* trigonal Zr₃Se₂Te₄ [P-3m1]: r2SCAN+rVV10 volume per atom 29.1 Å3/atom
* tetragonal RuSr₂S₄ [I4/mmm], at 4 GPa: PET-MAD-S 1.6 (machine-learned potential) volume per atom 21.7 Å3/atom
* trigonal Nb₃Ti₃CN₅ [P3m1]: MACE-MPA-0 (machine-learned potential) bulk elastic modulus 289 GPa
* wurtz-kesterite FeAg₂SiS₄, spins 90° spiral: DFT-PBEsol electronic DOS in a window of about ±0.4 eV centered on the Fermi energy 0.330 states/eV per atom, highest spin magnetic moment among all atomic sites 3.094 μ_B, energy relative to the FM-initialized state -11.94 meV per Fe atom
* LiScZr2O6 [R3]: DFT-r2SCAN volume per atom 12.0 Å3/atom
* rhombohedral Ga₅N₂As₂Sb [R3m]: PET-OMAD-S (machine-learned potential) C44 30.59 GPa, Poisson's ratio (Hill) 0.331, longitudinal wave speed cL in a polycrystal 4.514 km s⁻¹, polycrystalline shear wave velocity 2.268 km s⁻¹, θD from the mean sound velocity 284.7 K
* cubic AlMnRuZr [F-43m], +1.6% uniaxial strain along [001]: DFT-r2SCAN net magnetization 0.87 Bohr magnetons per atom
* triclinic C₆H₆Al₂F₂O₄ [P-1]: SevenNet-0+D3(BJ) (machine-learned potential) GH 11.93 GPa, E_VRH 31.31 GPa, Poisson's ratio (Hill) 0.312
* orthorhombic phosphorus oxybromide (POBr₃) [Pmn2₁]: r2SCAN+D4 CBM effective mass 1.44 m_0
* MoPd3Ni [C2/c]: DFT-r2SCAN volume per atom 14.1 Å3/atom
* Mg2Cd2S3Se [Cmm2]: WC theoretical minimum direct band gap 1.751 eV
* NiAgCu6 [P2/m], at 2.5 GPa: DFT-HSE06 electronic DOS in a window of about ±0.2 eV centered on the Fermi energy 0.236 states/eV per atom
* cubic AuNi [Pm-3m]: DFT-r2SCAN crystal density 15.25 g/cc, mean NN distance 2.625 Å, unit-cell parameter a 3.031 Å, average distance from the Ni site to its 8 nearest neighbors 2.625 Å
* rhombohedral Ga₆InSb₇ [R3]: HSEsol CBM effective mass 0.03 m_0
* trigonal Mo₂SnSe₄Te₂ [P3m1]: DFT-HSE06 (remark: doubtful: it includes the strain energy of another functional's geometry) ΔHf -0.29 eV/atom
* monoclinic Zr₂Y₂Se₇ [C2/m]: DFT (LDA) theoretical minimum direct band gap 1.140 eV